DFT results

HSE06 on r2SCAN+rVV10 geometries predicts that antipolar orthorhombic (Pbca) HfO2 with C on 6.25% of the cation sites (stress-free, one quasi-random Hf30C2O64 cell) (remark: not checked against measurements) has a highest filled level relative to the polar Pca21 phase's (aligned at the anions) of -0.05 eV and a lowest empty level relative to the polar Pca21 phase's (aligned at the anions) of -0.14 eV.